First-principles data

crystal; symmetry; method; energy of formation [eV per atom]
K2TeI6; Fm-3m, cubic; r2SCAN+rVV10; -0.82
FePdF5; Pnna, orthorhombic; r2SCAN; -2.07